1. an isolated pair of neutral Y and Bi atoms, lowest electronic state found, classical scattering by the repulsive part of the potential, by centre-of-mass energy: scalar-relativistic MP2 (remark: not checked against measurements; less sure, as one determinant describes the pair poorly) MTCS at 100 eV 5.97 Å², MTCS at 300 eV 3.73 Å², MTCS at 1000 eV 2.09 Å², MTCS at 3000 eV 1.15 Å²
2. isolated neutral Cr–Se diatomic system, CM-frame energies, classical scattering off the repulsive wall of the lowest electronic state found: scalar-relativistic Hartree-Fock (remark: not checked against measurements) MTCS at 100 eV 3.89 Å², MTCS at 300 eV 2.39 Å², MTCS at 1000 eV 1.21 Å², MTCS at 3000 eV 0.601 Å²